RuP3O9 in No. 2 | r2SCAN | effective electron mass along a*: 25 m₀
Ag2CuMnO4 in No. 10 | r2SCAN+U | electron effective mass along a direction 6° from [10−1]: 0.44 m₀ | electron effective mass along a direction 16° from [101]: 0.65 m₀ | electron effective mass along b: 0.81 m₀
K2ZnP2O7 in No. 136 | r2SCAN | effective mass of conduction electrons within the a–b plane: 0.46 m₀ | electron effective mass along c: 0.66 m₀
ZnIn2Te2Se2 in C2 | r2SCAN+rVV10 | effective mass mn* for electrons 7° away from the a axis: 0.13 m₀ | me* at 7° from the ab-plane normal: 0.17 m₀ | electron effective mass along b: 0.18 m₀
C11H12O4 in No. 9 | r2SCAN+rVV10 | electron effective mass along b: 4.1 m₀ | effective electron mass along c*: 5.7 m₀ | me*[100]: 22 m₀
TlBiS2 in No. 166 | r2SCAN+rVV10 | effective mass of conduction electrons within the a–b plane: 0.19 m₀ | electron effective mass along c: 0.25 m₀
Tl2VF6 in No. 12 | r2SCAN+U | electron effective mass along b: 6.7 m₀ | effective mass of electrons at an angle of 17° to the normal of the (100) plane: 12 m₀ | electron mass 17° off the c-axis: 25 m₀
NaAlSi3O8 in No. 2 | r2SCAN | electron effective mass along a direction 11° from [01−1]: 0.49 m₀ | electron effective mass along a direction 13° from [011]: 0.50 m₀ | effective mass of electrons at an angle of 11° to the normal of the (100) plane: 0.51 m₀
RbCu2ZrCl8 in No. 2 | r2SCAN+rVV10 | me* at 4° from b: 5.6 m₀ | electron effective mass along a direction 14° from [10−1]: 36 m₀
Mo2SBr2 in No. 63 | r2SCAN+rVV10 | electron effective mass along b: 0.93 m₀ | electron effective mass along c: 0.95 m₀ | me*[100]: 34 m₀
C18H16Cl2N4Pd in No. 2 | r2SCAN+rVV10 | me* at 3° from b: 11 m₀
Cs3AcV2S8 in No. 164 | r2SCAN+rVV10 | effective mass of conduction electrons within the a–b plane: 1.4 m₀ | electron effective mass along c: 3.5 m₀
RbPd2O3 in No. 166 | r2SCAN | effective mass of conduction electrons within the a–b plane: 3.5 m₀ | electron effective mass along c: 28 m₀
Na4Sc3RuO8 in R-3m | r2SCAN | effective mass of conduction electrons within the a–b plane: 8.5 m₀ | electron effective mass along c: 24 m₀
RaNiIO6 in No. 149 | r2SCAN | effective mass of conduction electrons within the a–b plane: 2.5 m₀ | electron effective mass along c: 5.8 m₀
C11H9N3 in P-1 | r2SCAN+rVV10 | electron effective mass along a direction 22° from [1−11]: 3.9 m₀ | electron effective mass along a direction 18° from [10−1]: 7.9 m₀ | me* at 9° from b: 26 m₀